We ran r²SCAN+U on BaYb2NiO5 [Immm, no. 71] and found that its effective electron mass in the b direction is 20 m0, its effective electron mass in the c direction is 24 m0 and its electron effective mass along the a axis is 35 m0.

We ran r2SCAN on ordered HfSb0.25As0.25P0.5 [P-6m2, no. 187] and found that its absorptive part ε2 of the interband dielectric function averaged from 800 to 2500 nm is 36.